Calculations on C_i near the nitrided SiO$_2$/4H-SiC(11$\bar{2}$0) interface (in a-SiO$_2$, 5.3 Å from interface 2, bonded to 1 O + 1 Si for q = +2 and 1 O + 2 Si for q = -1) with TASK (remark: one site in one model; shallow levels aren't counted; includes a wider rearrangement of the stack) yield a most stable charge state from the VBM to the CBM of 4H-SiC of 0.00 e.